DFT results

Co3Ni2 (P4/mmm), (110) plane strained biaxially by +0.75% / PET-OMat-S (machine-learned potential) / volume: 10.9 Å³ per atom